DFT results

AgInGeSe$_4$ (I$\bar{4}$, tetragonal), neutral In monovacancy, 35-atom host supercell
functional: HSE
calculated occupied-unoccupied gap: 1.028 eV
net magnetic moment of the simulation cell (spin only): 1 Bohr magnetons
highest spin moment of any atom: 0.286 Bohr magnetons

CsKAs2P (Fmmm), S substituting for As, 1 in 12
functional: r2SCAN0
calculated occupied-unoccupied gap: 1.320 eV
net magnetic moment of the simulation cell (spin only): 1 Bohr magnetons
highest spin moment of any atom: 0.142 Bohr magnetons

CsAgPbF$_6$ (P312, trigonal), Pb-site Ga, 25% Ga substitution
functional: DD-r2SCANH
calculated occupied-unoccupied gap: 2.137 eV
net magnetic moment of the simulation cell (spin only): 1 Bohr magnetons
highest spin moment of any atom: 0.728 Bohr magnetons

ordered GeS$_{0.375}$Se$_{0.5}$Te$_{0.125}$ (Cm, monoclinic)
functional: GGA-PBEsol
calculated occupied-unoccupied gap: 0.138 eV